Computed values

formula	space group	system	method	result
Ru₂GeSi	P2₁, monoclinic	-1.5% uniaxial strain along [010]	PBE	d_max from Ru to its first coordination shell 2.981 Å; ⟨ε_⊥⟩ 0.562 %
RuCo₂NiSi₈	Pmmm, orthorhombic	-	r2SCAN	d_max from Ru to its first coordination shell 2.426 Å